DFT results

According to DFT (r2SCAN), an O atom (neighbours Ga at 1.84 Å (which has 4 O), Ga at 1.86 Å (4 O), In at 2.14 Å (5 O); 2.4 Å from the defect) at interstitial H (charge -1; as H on metal; nearest metals Ga at 1.9 Å, In at 1.9 Å, Ga at 3.0 Å, Ga at 3.2 Å and Ga at 3.3 Å) in amorphous InGaZnO_x (In/Ga/Zn molar ratio 2/3/1) (remark: not checked against measurements; a learned potential made the glass; usually not the lowest form at this charge; without the cell's charged background, about 0.2 eV higher per unit of positive charge; with the core hole its sign may differ) has an initial-state chemical shift of the O 1s binding energy from its mean in the defect-free film of -0.38 eV and an initial-state ΔBE(O 1s) vs. the same atom without the defect of -1.03 eV. At the DFT (r2SCAN) level, an O atom (of a hydroxyl; neighbours Zn at 2.04 Å (which has 4 O), In at 2.25 Å (6 O), In at 2.37 Å (6 O); H at 0.969 Å; 0.97 Å from the defect) at interstitial H (charge +1; as a hydroxyl; nearest metals Zn at 2.3 Å, Zn at 2.3 Å, In at 2.5 Å, In at 2.6 Å and In at 2.7 Å) in amorphous In-Zn-O with In:Zn = 5:1 (remark: not checked against measurements; a learned potential made the glass; without the cell's charged background, about 0.2 eV higher per unit of positive charge; with the core hole its sign may differ) shows an initial-state chemical shift of the O 1s binding energy from its mean in the defect-free film of 0.89 eV and an initial-state ΔBE(O 1s) vs. the same atom without the defect of 1.73 eV. According to DFT (r2SCAN), an O atom (bonded to 2 In and 2 Zn; 2.60 Å from the defect) at an O vacancy (charge +2; the missing O was bonded to 3 In and 1 Zn; nearest metals Zn at 1.8 Å, In at 2.5 Å, In at 2.7 Å, In at 2.7 Å and Zn at 3.0 Å) in amorphous In-Zn-O with In:Zn = 1:1 (remark: not checked against measurements; a learned potential made the glass; includes a lasting rearrangement of the glass; without the cell's charged background, about 0.2 eV higher per unit of positive charge; with the core hole its sign may differ) has an initial-state chemical shift of the O 1s binding energy from its mean in the defect-free film of 0.03 eV and an initial-state ΔBE(O 1s) vs. the same atom without the defect of 0.35 eV. At the DFT (r2SCAN) level, an O atom (bonded to 3 In and 1 Ga; 2.89 Å from the defect) at interstitial H (charge -1; as H on metal; nearest metals In at 1.8 Å, Zn at 2.7 Å, In at 2.9 Å, In at 3.3 Å and Ga at 3.3 Å) in amorphous InGaZnO_x (In/Ga/Zn molar ratio 10/1/1) (remark: not checked against measurements; a learned potential made the glass; the structure isn't a minimum in HSE06; usually not the lowest form at this charge; without the cell's charged background, about 0.2 eV higher per unit of positive charge; with the core hole its sign may differ) shows an initial-state chemical shift of the O 1s binding energy from its mean in the defect-free film of 0.22 eV and an initial-state ΔBE(O 1s) vs. the same atom without the defect of -0.32 eV.